DFT results

Crystal	System	Theory	Remark	Most stable charge state from the VBM to the CBM of 4H-SiC [e]
nitrogen in place of carbon close to where SiO$_{2}$ meets the polar surfaces of the 4H polytype of SiC	SiC side of interface 1 between Si-face 4H-SiC(0001) and SiO$_{2}$, depth 6.4 Å, site with bonds to 4 Si	HISS	one site in one model; shallow levels aren't counted	1